First-principles data

1. Rh(CH2CHCH2)(CO)2* → Rh(CH2CHCH)(CO)2* + H* on Rh(111) already carrying 7.9 × 10¹⁴ O adatoms/cm², 1.01 nm² surface supercell: r2SCAN+rVV10//rev-vdW-DF2 (remark: the same calculation in rev-vdW-DF2 missed its lab check on clean surfaces' barriers; the layer rearranges into a higher form than its reference, and a lower one may exist; the barrier may be too high, as the path starts above the reactants' lowest state; the search may have missed a lower arrangement of the layer; the slab's lower magnetic state isn't used) reaction barrier measured from the adsorbed reactant 1.58 eV
2. reaction Ti(cyclo[CCHCHCHCH])(CH3)2(Cp)* → Ti(CH3)2(Cp)* + cyclo[CCHCHCHCH]* on Si/Ti-terminated Ti5Si3(0001): rev-vdW-DF2 (remark: this method missed its lab check; the program warned about an electronic state; an adsorbate's ring lies on the surface, and has nearly left its metal) reaction barrier measured from the adsorbed reactant 1.28 eV
3. reaction Hf(cyclo[CCHCHCHCH])(NH)Cl* → Hf(cyclo[CCHCHCHCH])Cl* + NH* on Hf/N-terminated HfN(100): r2SCAN+rVV10//rev-vdW-DF2 (remark: the same calculation in rev-vdW-DF2 missed its lab check) reaction barrier measured from the adsorbed reactant 2.08 eV
4. reaction Ru(chd)(CO)3* → Ru(chd)(CO)2* + CO* on Ru(10-15) precovered with 5.9 CO per nm², 1.69 nm² cell, chd: 1,3-cyclohexadiene: optB88-vdW//rev-vdW-DF2 (remark: the same calculation in rev-vdW-DF2 missed its lab check on clean surfaces' barriers) reaction barrier measured from the adsorbed reactant 0.15 eV
5. splitting of Al(CH2CHCH2)(C2H5)* into Al(CH2CHCH2)* and C2H5* on the Ni2Al3(10-11) surface with aluminum as the outermost layer: RPBE//rev-vdW-DF2 (remark: the saddle has no imaginary mode on a rigid slab; the barrier may be too low, as DFT didn't follow the whole path) reaction barrier measured from the adsorbed reactant 0.75 eV
6. reaction Ni(CH2CHCH2)(Cp)* → Ni(CH2CHCH2)* + (Cp)* on Ni/Si-terminated NiSi(111) precovered with 5.2 Cl per nm², 1.16 nm² surface supercell: RPBE//rev-vdW-DF2 (remark: the saddle has no imaginary mode on a rigid slab; the layer rearranges into a higher form than its reference, and a lower one may exist; the search may have missed a lower arrangement of the layer; DFT didn't follow the whole path; the reactant is unbound in this method, so this means little) reaction barrier measured from the adsorbed reactant 1.87 eV
7. the reaction CHNH* → CH* + NH* on Al/Cu-terminated θ-CuAl2(101): optB88-vdW//rev-vdW-DF2 (remark: the same calculation in rev-vdW-DF2 missed its lab check) reaction barrier measured from the adsorbed reactant 1.25 eV
8. the reaction H2* → 2 H* on Al/Rh-terminated RhAl(110) precovered with 4.9 I per nm², 1.01 nm² cell: RPBE//rev-vdW-DF2 reaction barrier measured from the adsorbed reactant 0.06 eV, reverse Ea relative to isolated adsorbed products 0.53 eV, energy of the activated complex relative to the reactant in the gas phase 0.13 eV, difference in gas-referenced transition-state energy between the covered and clean surfaces (covered − clean) 0.41 eV
9. the reaction MoH2Cp2* → MoH2(cyclo[CCHCHCHCH])(Cp)* + H* on Mo(110): optB88-vdW//rev-vdW-DF2 (remark: the same calculation in rev-vdW-DF2 missed its lab check; an adsorbate's ring lies on the surface, and has nearly left its metal; it probably has a faster way to split) reaction barrier measured from the adsorbed reactant 1.02 eV
10. the reaction Ir(acac)(CO)2* → Ir(CH3C(O)CC(CH3)O)(CO)2* + H* on Ir(111) precovered with 11.2 Al per nm², 1.61 nm² cell, acac: acetylacetonate: r2SCAN+rVV10//rev-vdW-DF2 (remark: the same calculation in rev-vdW-DF2 missed its lab check on clean surfaces' barriers; the surface itself rearranges; a bond is so stretched that an adsorbate may be little more than its pieces; the layer rearranges into a higher form than its reference, and a lower one may exist; it may split as it lands; the barrier may be far too high, as the path may not begin at the reactant's lowest pose; the search may have missed a lower arrangement of the layer; the barrier may be too low, as DFT didn't follow the whole path) reaction barrier measured from the adsorbed reactant 1.33 eV
11. reaction Al(CH3)3* → Al(CH3)2* + CH3* on Al-terminated Al3Ta(110) whose surface already holds 3.6 N(CH3)2 per nm², 1.4 nm² surface supercell: r2SCAN+rVV10//rev-vdW-DF2 (remark: the same calculation in rev-vdW-DF2 missed its lab check on clean surfaces' barriers; it may split as it lands; the saddle has no imaginary mode on a rigid slab; the layer rearranges into a higher form than its reference, and a lower one may exist; the barrier may be too low, as DFT didn't follow the whole path; the saddle is mainly another motion than the bond's breaking) reaction barrier measured from the adsorbed reactant 0.76 eV
12. NH3* dissociation to NH2* + H* on the Ru/Si termination of CsCl-type RuSi(110), Si-precovered at 10.3 nm⁻², 0.97 nm² surface supercell: RPBE//rev-vdW-DF2 reaction barrier measured from the adsorbed reactant 0.30 eV, reverse Ea relative to isolated adsorbed products 0.73 eV, energy of the activated complex relative to the reactant in the gas phase 0.10 eV, difference in gas-referenced transition-state energy between the covered and clean surfaces (covered − clean) -0.86 eV